vdW-DF3-opt2 run on monoclinic Al8AsP3Sb4 in C2 (remark: doubtful: it includes the strain energy of another functional's geometry) finished: mixing energy relative to Al2AsSb and Al2PSb in the I-42d structure = 1.454 meV/atom
rSCAN run on monoclinic Al4AsPSb2 in C2 (remark: doubtful: it includes the strain energy of another functional's geometry) finished: mixing energy relative to Al2AsSb and Al2PSb in the I-42d structure = 1.089 meV/atom